Bi$_{2}$Nb$_{4}$Si, (100) slab, ~10 Å thick, indexed on the ordered crystal's axes by SOGGA → mean density of states in a window of roughly ±0.2 eV centred on E$_{F}$ 0.752 states/eV per atom
CHfNNb (11$\bar{2}$0) surface (space group P3m1), 4.7 Å slab by LDA → mean density of states in a window of roughly ±0.2 eV centred on E$_{F}$ 0.735 states/eV per atom
In$_{4}$MgNi$_{2}$ (10$\bar{1}$1) surface (space group R$\bar{3}$m), 7.4 Å slab by HSE12s (remark: doubtful) → mean density of states in a window of roughly ±0.2 eV centred on E$_{F}$ 0.426 states/eV per atom
AsNbNi (001) surface (space group Pnma), 7.2 Å slab by r²SCAN → mean density of states in a window of roughly ±0.2 eV centred on E$_{F}$ 0.571 states/eV per atom
BaGeIr (100) surface (space group P4/nmm), 4.2 Å slab by r²SCAN+SOC (remark: doubtful) → mean density of states in a window of roughly ±0.2 eV centred on E$_{F}$ 0.920 states/eV per atom
Nb$_{2}$O$_{6}$Y (010) surface (space group C2/m), 7.6 Å slab by r²SCAN → mean density of states in a window of roughly ±0.2 eV centred on E$_{F}$ 0.193 states/eV per atom
Ag$_{5}$Au$_{6}$Cu (001) surface (space group Immm), 6.1 Å slab by PBEsol (remark: doubtful) → mean density of states in a window of roughly ±0.2 eV centred on E$_{F}$ 0.356 states/eV per atom
AuGa$_{2}$InLa (100) surface (space group Imm2), 4.3 Å slab by LDA → mean density of states in a window of roughly ±0.2 eV centred on E$_{F}$ 0.542 states/eV per atom